Computed values

## a-In-Zn-O (cation ratio In:Zn = 1:2), Zn atom (with a share of the trapped electrons; neighbours O at 1.92, 1.98 and 2.10 Å; nearest metal Zn at 2.39 Å; 1.83 Å from the defect) at an O vacancy (charge 0; the missing O was bonded to 1 In and 3 Zn; nearest metals Zn at 1.7 Å, Zn at 1.8 Å, In at 2.2 Å, Zn at 2.7 Å and In at 3.0 Å)
LAK on r²SCAN geometries results
remark: such values missed their lab check; a learned potential made the glass; it may ionize in a larger cell; includes a lasting rearrangement of the glass
⁶⁷Zn C_Q: 21.7 MHz
η (EFG): 0.60

## amorphous Ga-Zn oxide (Ga:Zn = 1:5), Zn atom (bonded to 3 O; to 4 O without the defect; 2.53 Å from the defect) at an O vacancy (charge +2; the missing O was bonded to 1 Ga and 3 Zn; nearest metals Zn at 2.3 Å, Zn at 2.4 Å, Zn at 2.5 Å, Ga at 3.1 Å and Zn at 3.4 Å)
HSE06 on r²SCAN geometries results
remark: such values missed their lab check; a learned potential made the glass; includes a lasting rearrangement of the glass
⁶⁷Zn C_Q: 59.9 MHz

## amorphous Ga-Zn oxide (Ga:Zn = 1:2), Zn atom (with a share of the trapped electrons; neighbours O at 1.94, 1.99 and 2.11 Å; nearest metal Ga at 2.40 Å; 1.74 Å from the defect) at an O vacancy with one H 3.8 Å away (charge -1; as H on metal; the missing O was bonded to 2 Ga and 1 Zn; the metals nearest to the vacant site are Zn at 1.7 Å, Ga at 1.8 Å, Zn at 2.1 Å, Zn at 2.4 Å and Zn at 2.8 Å)
r2SCAN meta-GGA results
remark: such values missed their lab check; a learned potential made the glass; metals trap two of the electrons, and in HSE06 such forms are almost never as stable as charge +1
⁶⁷Zn C_Q: 18.3 MHz
η (EFG): 0.81

## a-In-Zn-O (cation ratio In:Zn = 1:5), Zn atom (bonded to 4 O at 1.96 to 2.07 Å), defect-free, quenched sample 5
r2SCAN meta-GGA results
remark: such values missed their lab check; a learned potential made the glass
⁶⁷Zn C_Q: 16.4 MHz
η (EFG): 0.82

## a-In-Zn-O (cation ratio In:Zn = 1:3), Zn atom (bonded to 4 O; 3.15 Å from the defect) at interstitial H (charge -1; as H on metal; nearest metals Zn at 1.6 Å, Zn at 2.4 Å, Zn at 2.4 Å, Zn at 2.7 Å and Zn at 3.2 Å)
HSE06 on r²SCAN geometries results
remark: such values missed their lab check; a learned potential made the glass; usually not the lowest form at this charge; includes a lasting rearrangement of the glass
⁶⁷Zn C_Q: 24.0 MHz